First-principles data

a collision-limit estimate on r2SCAN-D4//PBE0-D3(BJ) gives the gas-phase reaction InMe2(OtBu) → InMe2 + OtBu (remark: not checked against measurements) a log10 of an upper bound on the high-pressure rate constant in s⁻¹ (200 °C) of -15.5, a log10 of an upper bound on the high-pressure rate constant in s⁻¹ (300 °C) of -9.3 and a log10 of an upper bound on the high-pressure rate constant in s⁻¹ (400 °C) of -5.0.

a collision-limit estimate on CCSD(T)//PBE0-D3(BJ) predicts that the gas-phase reaction AlHMe2 → AlMe2 + H (remark: not checked against measurements) has a log10 of an upper bound on the high-pressure rate constant in s⁻¹ (200 °C) of -23.0, a log10 of an upper bound on the high-pressure rate constant in s⁻¹ (300 °C) of -16.1 and a log10 of an upper bound on the high-pressure rate constant in s⁻¹ (400 °C) of -11.3.

a collision-limit estimate on ωB97M-V//PBE0-D3(BJ) predicts that the gas-phase reaction SeMePh → SeMe + Ph (remark: not checked against measurements) has a log10 of an upper bound on the high-pressure rate constant in s⁻¹ (200 °C) of -15.1, a log10 of an upper bound on the high-pressure rate constant in s⁻¹ (300 °C) of -9.2 and a log10 of an upper bound on the high-pressure rate constant in s⁻¹ (400 °C) of -5.1.

a collision-limit estimate on PBE0-D3(BJ) predicts that the gas-phase reaction Ir(MeCp)(cod) → Ir(MeCp) + cod (cod: 1,5-cyclooctadiene) (remark: not checked against measurements) has a log10 of an upper bound on the high-pressure rate constant in s⁻¹ (200 °C) of -33.7, a log10 of an upper bound on the high-pressure rate constant in s⁻¹ (300 °C) of -24.1 and a log10 of an upper bound on the high-pressure rate constant in s⁻¹ (400 °C) of -17.3.

a collision-limit estimate on PBE0-D3(BJ) predicts that the gas-phase reaction NbF4Br → NbF4 + Br (remark: not checked against measurements) has a log10 of an upper bound on the high-pressure rate constant in s⁻¹ (200 °C) of -14.4, a log10 of an upper bound on the high-pressure rate constant in s⁻¹ (300 °C) of -9.0 and a log10 of an upper bound on the high-pressure rate constant in s⁻¹ (400 °C) of -5.1.

a collision-limit estimate on r2SCAN-D4//PBE0-D3(BJ) gives the gas-phase reaction Cr(CO)5(NMe3) → Cr(CO)4(NMe3) + CO (remark: not checked against measurements) a log10 of an upper bound on the high-pressure rate constant in s⁻¹ (200 °C) of 1.8, a log10 of an upper bound on the high-pressure rate constant in s⁻¹ (300 °C) of 4.9 and a log10 of an upper bound on the high-pressure rate constant in s⁻¹ (400 °C) of 7.0.

a collision-limit estimate on PBE0-D3(BJ) gives the gas-phase reaction RhCp(cod) → RhCp + cod (cod: 1,5-cyclooctadiene) (remark: not checked against measurements) a log10 of an upper bound on the high-pressure rate constant in s⁻¹ (200 °C) of -18.7, a log10 of an upper bound on the high-pressure rate constant in s⁻¹ (300 °C) of -11.9 and a log10 of an upper bound on the high-pressure rate constant in s⁻¹ (400 °C) of -7.1.

a collision-limit estimate on PBE0-D3(BJ) gives the gas-phase reaction GaF3(NCMe) → GaF3 + MeCN (NCMe: acetonitrile) (remark: not checked against measurements) a log10 of an upper bound on the high-pressure rate constant in s⁻¹ (200 °C) of 4.8, a log10 of an upper bound on the high-pressure rate constant in s⁻¹ (300 °C) of 6.9 and a log10 of an upper bound on the high-pressure rate constant in s⁻¹ (400 °C) of 8.4.

a collision-limit estimate on CCSD(T)//PBE0-D3(BJ) predicts that the gas-phase reaction Hf(NMe2)(OH)3 → Hf(OH)3 + NMe2 (remark: not checked against measurements) has a log10 of an upper bound on the high-pressure rate constant in s⁻¹ (200 °C) of -23.4, a log10 of an upper bound on the high-pressure rate constant in s⁻¹ (300 °C) of -16.1 and a log10 of an upper bound on the high-pressure rate constant in s⁻¹ (400 °C) of -11.0.

a collision-limit estimate on PBE0-D3(BJ) gives the gas-phase reaction ZnMe(dmae) → ZnMe + dmae (dmae: 2-dimethylaminoethoxo) (remark: not checked against measurements) a log10 of an upper bound on the high-pressure rate constant in s⁻¹ (200 °C) of -22.7, a log10 of an upper bound on the high-pressure rate constant in s⁻¹ (300 °C) of -15.3 and a log10 of an upper bound on the high-pressure rate constant in s⁻¹ (400 °C) of -10.2.

a collision-limit estimate on ωB97M(2)//PBE0-D3(BJ) predicts that the gas-phase reaction Ti(tBu)(OMe)3 → Ti(OMe)3 + tBu (remark: not checked against measurements) has a log10 of an upper bound on the high-pressure rate constant in s⁻¹ (200 °C) of -1.3, a log10 of an upper bound on the high-pressure rate constant in s⁻¹ (300 °C) of 2.8 and a log10 of an upper bound on the high-pressure rate constant in s⁻¹ (400 °C) of 5.6.

a collision-limit estimate on CCSD(T)//PBE0-D3(BJ) predicts that the gas-phase reaction Ir(C5Me5)(C2H4)2 → Ir(C5Me5)(C2H4) + C2H4 (remark: not checked against measurements) has a log10 of an upper bound on the high-pressure rate constant in s⁻¹ (200 °C) of -2.8, a log10 of an upper bound on the high-pressure rate constant in s⁻¹ (300 °C) of 1.0 and a log10 of an upper bound on the high-pressure rate constant in s⁻¹ (400 °C) of 3.6.

a collision-limit estimate on r2SCAN-D4//PBE0-D3(BJ) gives the gas-phase reaction GeCl3(NiPr2) → GeCl3 + NiPr2 (remark: not checked against measurements) a log10 of an upper bound on the high-pressure rate constant in s⁻¹ (200 °C) of -8.4, a log10 of an upper bound on the high-pressure rate constant in s⁻¹ (300 °C) of -3.4 and a log10 of an upper bound on the high-pressure rate constant in s⁻¹ (400 °C) of 0.1.

a collision-limit estimate on CCSD(T)//PBE0-D3(BJ) predicts that the gas-phase reaction SnCl2(SMe2) → SnCl2 + Me2S (remark: not checked against measurements) has a log10 of an upper bound on the high-pressure rate constant in s⁻¹ (200 °C) of 9.1, a log10 of an upper bound on the high-pressure rate constant in s⁻¹ (300 °C) of 10.6 and a log10 of an upper bound on the high-pressure rate constant in s⁻¹ (400 °C) of 11.7.

a collision-limit estimate on ωB97M-V//PBE0-D3(BJ) predicts that the gas-phase reaction AlHBr2 → AlBr2 + H (remark: not checked against measurements) has a log10 of an upper bound on the high-pressure rate constant in s⁻¹ (200 °C) of -21.8, a log10 of an upper bound on the high-pressure rate constant in s⁻¹ (300 °C) of -15.1 and a log10 of an upper bound on the high-pressure rate constant in s⁻¹ (400 °C) of -10.4.

a collision-limit estimate on CCSD(T)//PBE0-D3(BJ) predicts that the gas-phase reaction [Sc(NH2)3]2 → 2 Sc(NH2)3 (remark: not checked against measurements) has a log10 of an upper bound on the high-pressure rate constant in s⁻¹ (200 °C) of -12.6, a log10 of an upper bound on the high-pressure rate constant in s⁻¹ (300 °C) of -7.2 and a log10 of an upper bound on the high-pressure rate constant in s⁻¹ (400 °C) of -3.4.

a collision-limit estimate on r2SCAN-D4//PBE0-D3(BJ) gives the gas-phase reaction TiF4(NMe3) → TiF4 + NMe3 (remark: not checked against measurements) a log10 of an upper bound on the high-pressure rate constant in s⁻¹ (200 °C) of 8.3, a log10 of an upper bound on the high-pressure rate constant in s⁻¹ (300 °C) of 10.1 and a log10 of an upper bound on the high-pressure rate constant in s⁻¹ (400 °C) of 11.3.

a collision-limit estimate on r2SCAN-D4//PBE0-D3(BJ) predicts that the gas-phase reaction AlMe2Cl(NHMe2) → AlMe2Cl + HNMe2 (remark: not checked against measurements) has a log10 of an upper bound on the high-pressure rate constant in s⁻¹ (200 °C) of 4.0, a log10 of an upper bound on the high-pressure rate constant in s⁻¹ (300 °C) of 6.5 and a log10 of an upper bound on the high-pressure rate constant in s⁻¹ (400 °C) of 8.3.

a collision-limit estimate on PBE0-D3(BJ) gives the gas-phase reaction HfF4(thf) → HfF4 + THF (thf: tetrahydrofuran) (remark: not checked against measurements) a log10 of an upper bound on the high-pressure rate constant in s⁻¹ (200 °C) of 7.4, a log10 of an upper bound on the high-pressure rate constant in s⁻¹ (300 °C) of 9.2 and a log10 of an upper bound on the high-pressure rate constant in s⁻¹ (400 °C) of 10.4.

a collision-limit estimate on r2SCAN-D4//PBE0-D3(BJ) predicts that the gas-phase reaction Pb(OH)2 → Pb(OH) + OH (remark: not checked against measurements) has a log10 of an upper bound on the high-pressure rate constant in s⁻¹ (200 °C) of -18.5, a log10 of an upper bound on the high-pressure rate constant in s⁻¹ (300 °C) of -12.3 and a log10 of an upper bound on the high-pressure rate constant in s⁻¹ (400 °C) of -7.9.

a collision-limit estimate on ωB97M(2)//PBE0-D3(BJ) gives the gas-phase reaction Rh(iPr-amd)(cod) → Rh(iPr-amd) + cod (cod: 1,5-cyclooctadiene, iPr-amd: N,N'-diisopropylacetamidinato) (remark: not checked against measurements; the functionals disagree widely; a ground state's spin is unsure) a log10 of an upper bound on the high-pressure rate constant in s⁻¹ (200 °C) of -21.7, a log10 of an upper bound on the high-pressure rate constant in s⁻¹ (300 °C) of -14.2 and a log10 of an upper bound on the high-pressure rate constant in s⁻¹ (400 °C) of -9.0.

a collision-limit estimate on r2SCAN-D4//PBE0-D3(BJ) predicts that the gas-phase reaction Mo(NtBu)2H2 → Mo(NtBu)2H + H (remark: not checked against measurements) has a log10 of an upper bound on the high-pressure rate constant in s⁻¹ (200 °C) of -16.0, a log10 of an upper bound on the high-pressure rate constant in s⁻¹ (300 °C) of -10.2 and a log10 of an upper bound on the high-pressure rate constant in s⁻¹ (400 °C) of -6.2.

a collision-limit estimate on ωB97M(2)//PBE0-D3(BJ) gives the gas-phase reaction SnMe3(iPr-amd) → SnMe3 + iPr-amd (iPr-amd: N,N'-diisopropylacetamidinato) (remark: not checked against measurements) a log10 of an upper bound on the high-pressure rate constant in s⁻¹ (200 °C) of -14.0, a log10 of an upper bound on the high-pressure rate constant in s⁻¹ (300 °C) of -8.0 and a log10 of an upper bound on the high-pressure rate constant in s⁻¹ (400 °C) of -3.7.

a collision-limit estimate on ωB97M(2)//PBE0-D3(BJ) predicts that the gas-phase reaction MoO2Cl2 → MoOCl2 + O (remark: not checked against measurements) has a log10 of an upper bound on the high-pressure rate constant in s⁻¹ (200 °C) of -49.0, a log10 of an upper bound on the high-pressure rate constant in s⁻¹ (300 °C) of -37.3 and a log10 of an upper bound on the high-pressure rate constant in s⁻¹ (400 °C) of -29.0.